First-principles data

Compound, Space group, System, Method, Remark, Result
Ge7Si4C, Cm, "neutral Si-on-Ge antisite (site 5 of 7), 36-atom cell", r²SCAN, -, electronic DOS in a window of about ±0.4 eV centered on the Fermi energy 0.063 states/eV per atom
HfMoCN, P31m, "W substituting for Mo (3-fold site), 1 in 9", vdW-DF-cx, -, electronic DOS in a window of about ±0.4 eV centered on the Fermi energy 0.422 states/eV per atom
TiHf2C2N, #156, "neutral C-site vacancy (next to 3 Hf and 3 Ti), 24-atom supercell", r²SCAN, -, electronic DOS in a window of about ±0.4 eV centered on the Fermi energy 0.256 states/eV per atom
Sc2Pd2Ge, #15, "substitutional Au on the Pd site, on 1 of 12 sublattice sites", r2SCAN+SOC, -, electronic DOS in a window of about ±0.4 eV centered on the Fermi energy 0.502 states/eV per atom
Y6Zn5Sn, #71, "substitutional Sc on the Y site (next to 1 Sn, 6 Y and 7 Zn), with 16.7% scandium", r2SCAN+D3(BJ), -, electronic DOS in a window of about ±0.4 eV centered on the Fermi energy 0.643 states/eV per atom
YCu6Ga6, #12, "substitutional Hg on the Ga site (site 3 of 3), on 1 of 12 sublattice sites", PBEsol, -, electronic DOS in a window of about ±0.4 eV centered on the Fermi energy 0.266 states/eV per atom
Ag2FeCuAs2O8, #81, -, optB86b-vdW, -, electronic DOS in a window of about ±0.4 eV centered on the Fermi energy 0.323 states/eV per atom; electron spin polarization in an energy window around EF -34.49 %; largest on-site spin moment 3.662 Bohr magnetons
Mg2PdBi, #123, "substitutional Li on the Mg site, on 1 of 16 sublattice sites", r2SCAN+SOC, -, electronic DOS in a window of about ±0.4 eV centered on the Fermi energy 0.338 states/eV per atom
Mg5PbNb2Ir8, Cmmm, middle pair, r²SCAN, "doubtful: the average over energy may be far from the value at the Fermi level itself, and can even change the other way", electronic DOS in a window of about ±0.4 eV centered on the Fermi energy 0.371 states/eV per atom
CaMgSn6, #123, "substitutional Y on the Ca site, on 1 of 4 sublattice sites", HSE06, -, electronic DOS in a window of about ±0.4 eV centered on the Fermi energy 0.411 states/eV per atom
TaW4Ir5, P4/mmm, "neutral W vacancy (site 2 of 2), 40-atom cell", r²SCAN, -, electronic DOS in a window of about ±0.4 eV centered on the Fermi energy 0.567 states/eV per atom
Ti4C3O, #65, "neutral C-site vacancy (site 1 of 2), 32-atom supercell", PBEsol, -, electronic DOS in a window of about ±0.4 eV centered on the Fermi energy 0.347 states/eV per atom
TaNb2Si6, #21, "substitutional In on the Si site (next to 2 Nb, 9 Si and 3 Ta), on 1 of 24 sublattice sites", LDA, -, electronic DOS in a window of about ±0.4 eV centered on the Fermi energy 0.316 states/eV per atom
Pd8Zn2As, #71, "neutral Pd-site vacancy (next to 8 Pd and 4 Zn), 33-atom supercell", r²SCAN, -, electronic DOS in a window of about ±0.4 eV centered on the Fermi energy 0.394 states/eV per atom
Au2Sb, #194, "substitutional Ga on the Sb site, on 1 of 8 sublattice sites", r²SCAN, -, electronic DOS in a window of about ±0.4 eV centered on the Fermi energy 0.356 states/eV per atom
Pt5Se8Te2, #2, "substitutional S on the Se site (site 1 of 4), on 1 of 16 sublattice sites", rVV10, -, electronic DOS in a window of about ±0.4 eV centered on the Fermi energy 0.336 states/eV per atom
La2Rh3AlSi4, #115, "neutral Si-site vacancy (site 2 of 3), 30-atom supercell", TM, "doubtful: the average over energy may be far from the value at the Fermi level itself, and can even change the other way", electronic DOS in a window of about ±0.4 eV centered on the Fermi energy 0.572 states/eV per atom
Mg4Rh3Ni, R-3m, "Ca substituting for Mg (next to 3 Ni and 5 Rh), 1 in 16", AM05, -, electronic DOS in a window of about ±0.4 eV centered on the Fermi energy 0.647 states/eV per atom
Au5Ag6In3, P3m1, -, r2SCAN+SOC, -, electronic DOS in a window of about ±0.4 eV centered on the Fermi energy 0.283 states/eV per atom
HfNbCr4, #216, -, HSE06, -, electronic DOS in a window of about ±0.4 eV centered on the Fermi energy 0.409 states/eV per atom
Pt9Zn2Sn, P4/mmm, "Cu substituting for Pt (site 1 of 4), 1 in 18", TM, -, electronic DOS in a window of about ±0.4 eV centered on the Fermi energy 0.645 states/eV per atom
Ni12ZnSb3, #123, "substitutional Ag on the Ni site (site 3 of 5), with 4.17% silver", PBEsol, -, electronic DOS in a window of about ±0.4 eV centered on the Fermi energy 0.772 states/eV per atom
A15 Mo3Al, -, "substitutional Ru on the Mo site, on 1 of 24 sublattice sites", HISS, -, electronic DOS in a window of about ±0.4 eV centered on the Fermi energy 0.382 states/eV per atom
RuNiAl12, #38, "neutral native Ni interstitial, 28-atom supercell", HSEsol, -, electronic DOS in a window of about ±0.4 eV centered on the Fermi energy 0.329 states/eV per atom